{"compound": "RbCdIrI4Cl2", "space_group": "C2", "method": "PET-MAD-S 1.6 (machine-learned potential)", "bulk modulus [GPa]": 15}
{"compound": "Rb2Mg2PAs", "space_group": "P4mm", "method": "PET-OMAD-S (machine-learned potential)", "bulk modulus [GPa]": 26}